At the transition-state theory on HSE06-D3(BJ)//r2SCAN+rVV10 level, the reaction Ru(EtCp)2 → C14H17Ru* + H* (by C-H scission; Ru(EtCp)2 = bis(ethylcyclopentadienyl)ruthenium) at a full inhibitor layer of pyridine (bound by pyridine → C5H4N* + H*; 2.0 per nm²), less one molecule per cell, on amorphous MoO3 with 4.1 OH/nm² (model of the native oxide on Mo) (cell footprint 1.46 nm², gas pressure set to 10 Pa) (remark: not checked against measurements; an unconfirmed saddle; its electronic state is in doubt; one patch of a glass that a learned potential made; with estimated vibrations) shows a log10 of the forward rate constant from the adsorbed state (s⁻¹) at 250 °C of -8.5.
At the HSE06-D3(BJ)//r2SCAN+rVV10 level, the reaction Ru(dmbd)(CO)3 → Ru(dmbd)(CO)2* + CO (Ru(dmbd)(CO)3 = tricarbonyl(2,3-dimethylbutadiene)ruthenium) on dimerized (100) face of Si0.5Ge0.5 (2×1 reconstruction, every dimer atom singly H-terminated) (A = 1.22 nm² per cell) (remark: r2SCAN+rVV10 missed its lab check on barriers; one random arrangement of the alloy) shows an activation barrier relative to the adsorbed state of 1.66 eV and a TS energy relative to separated reactants of 0.95 eV.
According to r2SCAN+rVV10, H2 adsorbed on a full inhibitor layer of butanoic acid (bound by nPrCOOH → C4H7O2* + ½ H2; 6.1 per nm²) on bare Cu(111) (1.48 nm² cell) has a shortest hydrogen–copper distance, from the molecule to the surface of 1.90 Å, an adsorption-induced strain of the molecule's most stretched H–H bond of 4 % and a Q_Bader(adsorbate) of 0.04 e.
At the rev-vdW-DF2//r2SCAN+rVV10 level, the reaction RuO4 → RuO3* + O* at a full inhibitor layer of benzenethiol (bound by PhSH → C6H5S* + ½ H2; 1.9 per nm²) on clean (0001) facet of Ru (A = 1.57 nm² per cell) (remark: not checked against measurements; its electronic state is in doubt; the inhibitors move aside, over an unknown barrier) shows a ΔE_rxn (separated reactants → adsorbed products) of -4.01 eV.